{"compound": "type-B CoSi2 on silicon doped at 2 × 10²⁰ cm⁻³ with aluminum occupying 1/3 of the sites in plane 1", "method": "r2SCAN", "depth of EF in the slab's own bands [eV]": 0.00, "log10 of the n-type specific contact resistivity [Ω cm²]": -8.08, "log₁₀ ρc,p [Ω cm²]": -8.93}